First-principles data

We ran AM05 on Sr6Sb3O2 (I4/mmm) (remark: doubtful: it includes the strain energy of another functional's geometry) and found that its ΔH_f is -1.71 eV per atom.
We ran r2SCAN on Al3CuNb2 (P6_3/mmc) and found that its ΔH_f is -0.49 eV per atom.
We ran PBEsol on PtNiSi2 (P21/m) and found that its ΔH_f is -0.67 eV per atom.
When LaSbO4 (C2/c) is calculated with PBEsol, the ΔH_f is -2.38 eV per atom.
We ran LDA on MnV2Ti2 (I4/mmm) (remark: doubtful: it includes the strain energy of another functional's geometry) and found that its ΔH_f is -0.07 eV per atom.
We ran PET-MAD-S 1.6 (machine-learned potential) on In3Al2ScN6 (P31m) and found that its ΔH_f is -0.86 eV per atom.
When RuTi5 (P6_3/mmc) is calculated with r2SCAN, the ΔH_f is -0.18 eV per atom.
When CdSbSe2I (C2/m) is calculated with PBEsol, the ΔH_f is -0.46 eV per atom.
We ran HSE06 on Co8Rh (I4/mmm) (remark: doubtful: it includes the strain energy of another functional's geometry) and found that its ΔH_f is -0.13 eV per atom.
When CrAgTe2 (R-3m) is calculated with PBEsol, the ΔH_f is 0.01 eV per atom.
We ran PET-MAD-S 1.6 (machine-learned potential) on SnGe3 (C2) and found that its ΔH_f is 0.03 eV per atom.
When Co2RhPd12 (C2/m) is calculated with SevenNet-0 (machine-learned potential), the ΔH_f is 0.03 eV per atom.
When FeMg2BaH8 (P-3m1) is calculated with LDA, the ΔH_f is -0.57 eV per atom.
When Sc3SiSe2 (Immm) is calculated with HSE06 (remark: doubtful: it includes the strain energy of another functional's geometry), the ΔH_f is -1.53 eV per atom.
We ran PBEsol on Pd2Co6Fe (C2/m) and found that its ΔH_f is 0.06 eV per atom.
We ran HSE06 on Bi3AsS3 (P2_1/m) and found that its ΔH_f is -0.21 eV per atom.
We ran LDA on Hf6CrSn2 (P-62m) (remark: doubtful: it includes the strain energy of another functional's geometry) and found that its ΔH_f is -0.27 eV per atom.
When NiAuSnSb (P3m1) is calculated with PBEsol, the ΔH_f is -0.24 eV per atom.
When VZrHfSe6 (R3) is calculated with PBEsol (remark: doubtful: it includes the strain energy of another functional's geometry), the ΔH_f is -1.07 eV per atom.
We ran HSE06 on ordered RuAl1.5Ga0.5 (C2) and found that its ΔH_f is -0.81 eV per atom.
We ran HSE06 on Ti3Cu3O (Fd-3m) and found that its ΔH_f is -0.81 eV per atom.
We ran PBEsol on α-quartz SiO2 (P3221) and found that its ΔH_f is -2.88 eV per atom. As measured, it has a formation enthalpy of -910.94 kJ/mol, or -3.1471 eV/atom (alpha, 298 K).
When BaH2O7Cl2 (C2/c) is calculated with r2SCAN+D4, the ΔH_f is -0.96 eV per atom. In experiments on BaH2O7Cl2 (C2/c), the formation enthalpy is -1066 kJ/mol (298.15 K).
We ran HSE06 on NiCoCa2O2 (I-42m) (remark: doubtful: it includes the strain energy of another functional's geometry) and found that its ΔH_f is -1.47 eV per atom.